Calculated properties

FeNb2S6 (space group C2/m) by SOGGA -> net magnetization 0.23 μB/atom
FeNi6(11-20) surface (space group R-3), slab thickness = 9.8 Å by PBEsol -> net magnetization 0.95 μB/atom
MnFe2Al3, (101)-oriented film, film thickness ~8 Å, {310}-oriented with respect to the parent cubic axes, In in place of the outermost Al by PBEsol (remark: doubtful) -> net magnetization 0.84 μB/atom
zircon-type EuCrO4 by PBEsol+SOC -> net magnetization 1.16 μB/atom
Co3CuAl4(110) surface (space group P2/m), slab thickness = 4.6 Å by r2SCAN+rVV10 -> net magnetization 0.25 μB/atom
CoNiCu3Al5(110) surface (space group P4mm), slab thickness = 6.2 Å by HSE06 -> net magnetization 0.12 μB/atom
Pd3Ni (space group I4/mmm) by PBEsol -> net magnetization 0.44 μB/atom
Ti3Al2 (space group C2/m) by PBEsol -> net magnetization 0.16 μB/atom
CrN (space group P63/mmc), (11-20) surface, 6.6 Å film by PBEsol (remark: doubtful) -> net magnetization 0.21 μB/atom
Co4Ga (space group I4/m) by optPBE-vdW -> net magnetization 1.07 μB/atom
NiVO4(001) surface (space group C2/m), slab thickness = 18.0 Å by r2SCAN -> net magnetization 0.17 μB/atom
LaTa2Fe3 (space group P4/mmm), (110) surface, 8.6 Å film by AM05 -> net magnetization 0.41 μB/atom